Computed values

Q: What does r²SCAN give for Ru<sub>2</sub>Ba<sub>3</sub>O<sub>10</sub> in P-1?
A: The phonon MFP at 50% of cumulative κ<sub>L</sub> at 300 K from the Boltzmann transport equation with r2SCAN is 9.6 nm and the r2SCAN BTE 4ph share of heat-carrying phonon scattering at T = 300 K is 9.0 %.